Calculated properties

PBEsol run on HfZrCN (space group No. 6), +1% uniaxial strain along [010] finished: mean atomic volume = 12.1 Å^3/atom
PBEsol run on In6P4SbAs (space group No. 8) (remark: without LO-TO splitting) finished: highest optical phonon frequency at Γ = 323 1/cm
MACE-MPA-0 (machine-learned potential) run on Fe5Ni (space group No. 166), +0.8% biaxial strain in the (11-20) plane finished: strain-induced change in total energy = -0.038 meV/atom, mean in-plane stress σ_∥ (positive = tensile) = -0.106 GPa
PET-OMat-S (machine-learned potential) run on ordered GaTe0.5S0.5 (space group No. 166) (remark: without LO-TO splitting) finished: highest optical phonon frequency at Γ = 142 1/cm
PBE run on WSiC2 (space group P63mc), -1.5% uniaxial strain along [11-20] finished: mean density of states in a window of roughly ±0.2 eV centred on E_F = 0.369 states/eV per atom, strain-induced change in total energy = 3.112 meV/atom, σ_uniaxial (tensile > 0) = -5.271 GPa
PW91 run on NaZn2 (space group No. 191), at 8 GPa finished: computed VBM–CBM gap = 0.00 eV
PBE run on CaSrZr2O6 (space group No. 38) finished: cell parameter a = 8.277 angstrom, b-axis length = 5.843 angstrom, c-axis length = 6.022 angstrom, crystallographic density D_x = 4.632 g/cc, ⟨d_NN⟩ = 2.121 angstrom, shortest Zr–X distance (X any atom) = 2.027 angstrom
PBE run on PbCdS2 (space group No. 160) finished: electron effective mass m* = 0.74 m₀